Calculated properties

At the r²SCAN level, Ga1 Ni2 O4 (Fd-3m) shows an incompressibility of 215 GPa.
At the r²SCAN level, Sc5O2N3 (Immm) shows an incompressibility of 200 GPa.
At the r²SCAN level, Ni1 Sc1 (Pm-3m) shows an incompressibility of 117 GPa.
According to r²SCAN, As4 Ge3 Nb6 Ni16 (I4/mmm) has an incompressibility of 217 GPa.